Computed values

Ga3PAsSb (Cm)
functional: r²SCAN
unit cell dimension a: 21.08 angstrom
b-axis lattice constant: 4.054 angstrom
c-axis lattice parameter: 6.683 angstrom
cell angle beta (conventional cell): 90.01 °